We ran GGA-PBEsol on Au7Zn2 in P-31m, No. 162 and found that its density of states within about 0.2 eV of the Fermi level is 0.284 states/eV per atom.
We ran optB88-vdW on Hf3Si2 in P4/mbm, No. 127 and found that its density of states within about 0.2 eV of the Fermi level is 0.717 states/eV per atom.
When Ta6FeP2 in P-62m, No. 189 (shear strain of +3.38% between the [1-100] and [11-20] directions) is calculated with HSE12s+SOC, the density of states within about 0.2 eV of the Fermi level is 0.543 states/eV per atom, the energy relative to the unstrained cell is 5.877 meV/atom and the shear stress is 3.744 GPa.
We ran r²SCAN on V3Mo4 in I4/mmm (-0.75% biaxial strain in the (110) plane) and found that its density of states within about 0.2 eV of the Fermi level is 0.590 states/eV per atom, its energy relative to the unstrained cell is 1.807 meV/atom and its mean in-plane stress, positive in tension is -2.509 GPa.
We ran GGA-PBEsol on LaTa2Sn2 in I4/mmm (on the lattice of LaTa2Ge2) and found that its density of states within about 0.2 eV of the Fermi level is 0.344 states/eV per atom.
We ran r2SCAN+SOC on TaCo in R-3m, No. 166 and found that its density of states within about 0.2 eV of the Fermi level is 0.891 states/eV per atom, its largest spin moment on one atom is 1.604 μB, its largest orbital moment on one atom, in size is 0.070 μB and its energy relative to the Pnma structure is 386.3 meV/atom.
When SrTi2HfO6 in P-6m2 (on the lattice of SrAl2HfO6) is calculated with GGA-PBEsol, the density of states within about 0.2 eV of the Fermi level is 0.843 states/eV per atom, the spin polarisation near the Fermi level is 83.99 % and the largest spin moment on one atom is 0.789 μB.
When AgCo4 in I4/m is calculated with BLYP, the density of states within about 0.2 eV of the Fermi level is 0.953 states/eV per atom, the spin polarisation near the Fermi level is -68.44 % and the largest spin moment on one atom is 1.609 μB.
We ran rev-vdW-DF2 on NbPtS2Se2 in Pm, No. 6 (at 2 GPa) and found that its density of states within about 0.2 eV of the Fermi level is 0.483 states/eV per atom.
When UCo4Sn in F-43m (+1.5% uniaxial strain along [111]) is calculated with GGA-PBEsol, the density of states within about 0.2 eV of the Fermi level is 1.263 states/eV per atom, the energy relative to the unstrained cell is 1.861 meV/atom and the uniaxial stress, positive in tension is 2.907 GPa.
When Ni3CuAl3 in R3m, No. 160 is calculated with OFR2, the density of states within about 0.2 eV of the Fermi level is 0.926 states/eV per atom.
We ran r²SCAN on Sn2Cd3STe4 in C2/m, No. 12 (with the lattice vectors of Sn2Ge3STe4) and found that its density of states within about 0.2 eV of the Fermi level is 0.154 states/eV per atom.
When rock-salt yttrium antimonide is calculated with r²SCAN, the density of states within about 0.2 eV of the Fermi level is 0.111 states/eV per atom.
When Ta2TiSi2C5 in P3m1, No. 156 (at 15 GPa) is calculated with GGA-PBEsol, the density of states within about 0.2 eV of the Fermi level is 0.388 states/eV per atom.
We ran HSE on Al2Ga2N3As in P3m1, No. 156 (uniaxial strain ε = -2.4% along [0001]) and found that its density of states within about 0.2 eV of the Fermi level is 0.053 states/eV per atom.
We ran r²SCAN on Pd7PbP2 in I4/mmm, No. 139 (biaxial ε_∥ = -1.2%, (001) plane) (remark: doubtful) and found that its density of states within about 0.2 eV of the Fermi level is 0.406 states/eV per atom.